Calculated properties

[r2SCAN] InZr₃N₂ (space group P6₃/mmc, #194): relative spread of the superconducting gap Δk across the Fermi surface in r2SCAN = 63 %, intrinsic coherence length ξ0 from r²SCAN = 36 nm, London magnetic penetration depth of the defect-free crystal from r2SCAN = 96 nm, r2SCAN product λ⟨ω²⟩ of EPC constant and mean square phonon frequency = 730 meV², ω_log (r2SCAN) = 24.2 meV, Jd (clean limit) = 30 MA/cm²
[r2SCAN] Li₃Nb₃TeO₁₂ (space group P1, #1): electronic contribution to the dielectric constant = 4.89, minimum optical phonon frequency at q = 0 = 94 cm-1, highest phonon frequency at Γ with the non-analytical term correction = 917 cm-1, lowest polar transverse optical phonon frequency ωTO = 94 cm-1, zero-frequency birefringence = 0.42
[optB86b-vdW] Y₂InSi₂ (space group P4/mbm, #127): calculated energy band gap = 0.00 eV
[r2SCAN+rVV10] HfAsTe(010) (space group Immm, #71): electron work function = 4.92 eV
[r2SCAN with the gap of HSE06, with independent particles] La₃InTe₆ (space group Pnnm, #58), gap: HSE06, wavelength: 1550, height: 310: largest principal refractive index at 1550 nm = 3.57
[r2SCAN] Li₂ZnMnF₆ (space group R3, #146): atomic volume = 10.6 Å³/atom
[r2SCAN] Fe4Ir (space group I4/m): total magnetic moment per atom = 2.40 μB per atom
[DD-r2SCANH with spin-orbit coupling] γ-Zn₃(PO₄)₂ (space group P2₁/c, #14): offset of the lowest direct gap above the band gap computed with DD-r²SCANH = 0.15 eV